Calculated properties

[r2SCAN+rVV10] BeBr5Y4 (C2/m): modulus of rigidity = 21 GPa, Young's modulus = 52 GPa
[DFT-r2SCAN] HfTa2 (P63/mmc): modulus of rigidity = 31 GPa, Young's modulus = 87 GPa
[DFT-r2SCAN] Gd5O12Y3 (I212121): modulus of rigidity = 61 GPa, Young's modulus = 161 GPa
[DFT-r2SCAN] Sc6Ga2N (Fm-3m): modulus of rigidity = 48 GPa, Young's modulus = 122 GPa